Task: estimate the r2SCAN result for RuRhCuGe (ruthenium rhodium copper germanide) (F-43m, No. 216).
Answer: G-modulus 95.3 GPa, modulus of elasticity 252 GPa, negative ratio of transverse to axial strain 0.32, crystal density 10.8 g cm⁻³, B 235 GPa and elastic anisotropy (universal index) 0.21

Task: estimate the r2SCAN result for RuIrF6 (R-3).
Answer: G-modulus 30.9 GPa, modulus of elasticity 79.1 GPa, negative ratio of transverse to axial strain 0.28, crystal density 6.94 g cm⁻³, B 59.3 GPa and elastic anisotropy (universal index) 4.0

Q: What does r2SCAN give for TmNiGa4 (Cmcm)?
A: The G-modulus is 53.2 GPa, the modulus of elasticity is 136 GPa, the negative ratio of transverse to axial strain is 0.28, the crystal density is 8.54 g cm⁻³, the B is 102 GPa and the elastic anisotropy (universal index) is 0.37.

Task: estimate the r2SCAN result for Ti4N5 (titanium nitride) (I4/m, No. 87).
Answer: G-modulus 168 GPa, modulus of elasticity 408 GPa, negative ratio of transverse to axial strain 0.21, crystal density 4.74 g cm⁻³, B 232 GPa and elastic anisotropy (universal index) 0.12

Task: estimate the r2SCAN result for Mn3B4 (manganese boride) (Immm, No. 71).
Answer: G-modulus 183 GPa, modulus of elasticity 439 GPa, negative ratio of transverse to axial strain 0.20, crystal density 6.07 g cm⁻³, B 241 GPa and elastic anisotropy (universal index) 0.13
As measured, it has a density of 5.983 g/cm³ (X-ray).

Q: What does r2SCAN give for Sr2Ti6O11N2 (Cm, No. 8)?
A: The G-modulus is 64.4 GPa, the modulus of elasticity is 168 GPa, the negative ratio of transverse to axial strain is 0.30, the crystal density is 4.23 g cm⁻³, the B is 134 GPa and the elastic anisotropy (universal index) is 0.84.

Task: estimate the r2SCAN result for CsCr5Se8 (cesium chromium selenide) (C2/m, No. 12).
Answer: G-modulus 32.2 GPa, modulus of elasticity 80.2 GPa, negative ratio of transverse to axial strain 0.25, crystal density 5.42 g cm⁻³, B 51.0 GPa and elastic anisotropy (universal index) 0.43

Q: What does r2SCAN give for ZnGaAlO4 (Imma)?
A: The G-modulus is 98.0 GPa, the modulus of elasticity is 253 GPa, the negative ratio of transverse to axial strain is 0.29, the crystal density is 5.44 g cm⁻³, the B is 204 GPa and the elastic anisotropy (universal index) is 0.73.